[PBEsol+D3] ordered In0.8Ga0.2As(100) surface in Imm2, slab thickness = 8.6 Å: IP = 4.9 eV
[revTPSS] SnGeO4 in Cmmm, (100) surface, 12.9 Å film: IP = 8.0 eV
[HSE03] trigonal Te in P3121, (10-11) surface, 9.5 Å film (remark: doubtful: the step to a band edge, which was taken from another method's bands, may not hold here): IP = 4.8 eV; vs experiment: Te (P3121): ionisation energy = 4.9 eV (sum of gap and electron affinity)
[DFT (PBEsol)] indium aluminum arsenide In2AlAs3 in I-4m2, (100) surface plane, slab thickness = 4.2 Å: IP = 5.2 eV
[DFT (PBEsol)] GeSiN2O(010) surface in Cc, slab thickness = 11.3 Å: IP = 6.6 eV
[DFT (PBE)] cadmium telluride, slab model of the (110) surface, roughly 9 Å in thickness, outermost Te sites occupied by Se: IP = 5.5 eV
[DFT-LDA] ordered Sn0.5Si0.5O2(110) surface in C2221, slab thickness = 10.2 Å: IP = 8.6 eV
[WC] magnesium tin nitride(11-20) surface in P-6m2, slab thickness = 3.7 Å: IP = 4.7 eV
[DFT-LDA] hafnium dioxide, slab model of the (001) surface, film thickness ~8 Å: IP = 5.3 eV
[DFT (PBE)] ordered SnSe0.5S1.5, nanosheet: IP = 6.5 eV
[PBE+D3(BJ)] ordered Ga0.5Al0.5P(11-20) surface in R3m, slab thickness = 3.9 Å: IP = 5.9 eV
[HSE06@PBE] Ag2GeS3(100) surface in Cmc21, slab thickness = 17.5 Å: IP = 6.3 eV
[DFT-LDA] rutile zinc difluoride(001) surface, slab thickness = 7.8 Å: IP = 7.5 eV
[r2SCAN meta-GGA] boron phosphide in P63/mmc, nanosheet, 2 ML: IP = 5.3 eV
[PW91] Hg2SSe in P3m1, (11-20) surface, 4.3 Å film: IP = 5.5 eV
[DFT-LDA] SrCaSi in Pnma, (100) surface, 8.1 Å film: IP = 2.4 eV